{"formula": "low-density a-InGaZnO4 (ρ = 5.24 g/cm³)", "case": "O atom (bonded to 2 Ga and 1 Zn; 3.58 Å from the defect) at interstitial H (charge -1; as a hydroxyl; nearest metals Zn at 2.7 Å, In at 2.7 Å, Ga at 3.0 Å, Ga at 3.1 Å and In at 3.2 Å)", "xc": "r²SCAN", "remark": "not checked against measurements; a learned potential made the glass; metals trap two of the electrons, and in HSE06 such forms are almost never as stable as charge +1; includes a lasting rearrangement of the glass; without the cell's charged background, about 0.2 eV higher per unit of positive charge; with the core hole its sign may differ", "initial-state contribution to the O 1s binding energy shift from the average over O atoms in the defect-free film [eV]": -0.06, "O 1s binding energy shift in the initial-state approximation, relative to the same atom without the defect [eV]": -0.10}
{"formula": "wurtzite AlN with Be on 8.33% of the cation sites and Zr on 8.33% of the cation sites", "case": "stress-free, one quasi-random Al40Be4Zr4N48 cell", "xc": "HSE06", "remark": "not checked against measurements", "unit-cell parameter a [Å]": 3.137, "c-axis lattice constant [Å]": 4.942}
{"formula": "cubic AlP", "case": "substitutional Zr on the Al site", "xc": "r²SCAN", "nearest-neighbour distance dNN of Zr (neighbour: P), charge +1 [Å]": 2.51, "displacement of Zr from the lattice site in charge state +1 [Å]": 0.11, "nearest-neighbour distance dNN of Zr (neighbour: P), charge 0 [Å]": 2.51, "displacement of Zr from the lattice site in charge state 0 [Å]": 0.09}
{"formula": "Si at the Σ3 symmetric tilt boundary with (112) boundary plane and [1-10] tilt axis in fcc Rh", "case": "on the Rh site under the strongest compression, 1 solute/0.71 nm²", "xc": "r²SCAN", "remark": "this method missed its lab check", "dopant or impurity segregation energy, bulk Rh substitutional site as zero (negative if trapped) [eV]": 0.04}
{"formula": "bcc Ta", "case": "interstitial C (C_i) diffusion, path: the lowest for long-range travel", "xc": "r²SCAN", "remark": "the same calculation in PBEsol missed its lab check", "ΔVm (> 0 if the migration barrier rises under compression) [Å3]": 1.0, "rate of change of the diffusion barrier with equibiaxial tensile strain in the (110) plane, lowest value over orientations [meV/%]": -39, "strain derivative of the migration barrier for biaxial strain in the (110) plane (tensile positive), maximum over orientations [meV/%]": 43, "minimum strain derivative of the migration barrier over orientations, uniaxial stress along [100] (tensile strain positive) [meV/%]": -40, "highest change in migration barrier per unit tensile strain over all orientations, uniaxial stress along [100] [meV/%]": 71}
{"formula": "hydroxyl-covered monoclinic ZrO2(-111) with a bridging OH density of 4.5 × 10¹⁴ cm⁻²", "case": "surface Zr atom (bonded to 6 O, and to N of the adsorbate; 1.5 Å below the adsorbate-free surface's top heavy atom) beside reacted Hf(NEtMe)4 (turned into C12H33HfN4 (with H from the slab, on O and Zr)), adsorbate coverage of 0.75 per nm²", "xc": "HSE06 ΔSCF on r²SCAN+rVV10 geometries", "remark": "its lab check passed, but had no case like this; its calibration, in a metal, may not carry over; other products may be lower; less sure for a transition metal in a compound", "Zr 3d5/2 binding energy (referenced to the vacuum level of the adsorbate-free surface, calibrated to one measured line) [eV]": 186.28}
{"formula": "gallium zinc oxide (amorphous, 1 Ga per 2 Zn)", "case": "Ga atom (with a share of the trapped electrons; neighbours O at 1.82, 1.89 and 1.89 Å; nearest metal Ga at 2.52 Å; 1.57 Å from the defect) at an O vacancy (charge 0; the missing O was bonded to 2 Ga and 1 Zn; nearest metals Ga at 1.5 Å, Ga at 1.6 Å, Zn at 2.0 Å, Zn at 2.7 Å and Zn at 3.6 Å)", "xc": "HSE06 ΔSCF on r²SCAN geometries", "remark": "not checked against measurements; a learned potential made the glass", "Ga 2p core-level shift (CLS) from the mean Ga binding energy in the pristine film [eV]": -0.33}
{"formula": "bare (100)-oriented silicon surface with asymmetric dimers in a primitive (2×2) pattern", "case": "C atom (bonded to H, 2 C and Zr; one of 5 alike) of intact adsorbed ZrCp(NMe2)3, adsorbate coverage of 0.85 per nm²", "xc": "r²SCAN on r²SCAN+rVV10 geometries", "remark": "partly dissociated, with a bond stretched by over 18%; less sure, as electrons probably drifted into a level that the hole pulls down", "atoms-in-molecules (AIM) charge on C with the core vacancy present and its charge counted [e]": -1.30, "change in adsorbate Bader electron population from the ground state to the core-hole state (overestimates electron transfer)": 0.34}